Task: estimate the DFT (r2SCAN) result for Sr2FeIr4Ge3 (P-4m2).
Answer: volume 19 Å³ per atom

Task: estimate the EAM (force field) result for PtAgCu$_2$ (P2/m).
Answer: volume 14 Å³ per atom

Task: estimate the PBEsol+D3(BJ) result for perovskite cesium cadmium fluoride.
Answer: volume 17 Å³ per atom

Q: What does PET-OMat-S (machine-learned potential) give for BaSiS$_3$ (C2/m)?
A: The volume is 26 Å³ per atom.

Q: What does DFT (PBEsol) give for NaSr2Fe2N3 (C2/c)?
A: The volume is 16 Å³ per atom.

Q: What does DFT (PBEsol) give for Ni$_3$CuAl$_4$ (Pmmm)?
A: The volume is 12 Å³ per atom.

Q: What does rev-vdW-DF2 give for NbPt$_4$S$_6$Se$_4$ (P3m1) (uniaxially strained by +1.6% along [11$\bar{2}$0])?
A: The volume is 20 Å³ per atom.

Task: estimate the DFT (r2SCAN) result for TiNi3Ge2 (P63/mmc) (-2.4% uniaxial strain along [0001]).
Answer: volume 12 Å³ per atom